Calculated properties

Task: estimate the PBE0@PBE result for trigonal Mg2ZnO3 [P-3m1].
Answer: calculated direct band gap 4.907 eV

Q: What does HSE06@PBE give for orthorhombic Cs2Pb2Br5I [Cmmm] ((010)-plane biaxial strain: +0.8%)?
A: The calculated direct band gap is 2.071 eV.